First-principles data

In2Pd3Ag3Au2 (Pm, #6) by DFT-PBEsol → mean distance from Ag to its 12 nearest neighbours 2.896 Å, mean distance from Pd to its 12 nearest neighbours 2.885 Å
AgMg3 (Immm, #71) by DFT-PBE → mean distance from Ag to its 12 nearest neighbours 3.106 Å
Nb4Zn2AgAl6Si3 (Pmm2) by DFT-PBEsol → mean distance from Ag to its 12 nearest neighbours 2.828 Å